Compound  Symmetry  Case  Method  Remark  Electron effective mass [m_0]
SrC4O4  I4_1/amd, tetragonal  -  GGA-PBEsol  -  2.81
Cs3K2AuBi2  R-3m, rhombohedral  -  r²SCAN  -  0.18
C14H22CuN4  P-1, triclinic  -  optB88-vdW+U  doubtful  5.23
BaSr2Lu2O6  I4/mmm  -  r²SCAN+D3(BJ)-ATM  -  1.12
ordered CsLaS0.5Se1.5  P3m1, trigonal  -  optPBE-vdW  -  0.66
KNiO6I  P312  +2.4% uniaxial strain along [0001]  SCAN  doubtful  4.03
KInP2S7  C2, monoclinic  pressure: 2 GPa  r²SCAN  -  1.31
CS2  Cmce, orthorhombic  pressure: 2 GPa  HSE06+D3  -  0.76
C7H6N4Se  P-1, triclinic  -  rVV10  doubtful  4.87
SbGaBr6  R-3, rhombohedral  -  r²SCAN  -  0.96
C2CdN2  P42/mnm  -  GLLB-SC  -  1.03
ZnBe4SeTe4  Imm2  -  r²SCAN  -  0.35